Simulation summary

formula; symmetry; method; atomic volume [Å3/atom]
Ni13Cu3; #38; r2SCAN; 10.7
half-Heusler HfRhBi; -; r2SCAN; 21.6
Na4CdTl3; #115; r2SCAN; 25.5
Sc4Pt2Zn5; #10; r2SCAN; 18.2
K4SnSe4; Pnma; r2SCAN+rVV10; 34.0
Zn3SiAs4; #31; r2SCAN; 21.7
GaSnBr3; #161; r2SCAN+rVV10; 33.1
CsCu3MnSe4; #11; r2SCAN; 24.5